{"formula": "CaRu₂GeP", "sg": "No. 107", "xc": "DFT (r2SCAN)", "unscreened Drude plasma energy [eV]": 3.92, "minimum unscreened plasma energy over polarizations [eV]": 3.74, "position of the lowest plasmon resonance [eV]": 18.35, "solar absorptance αs (opaque) [%]": 53, "luminous transmittance T_lum for a 10 nm thin film [%]": 29, "width of the hyperbolic region [eV]": 0.00}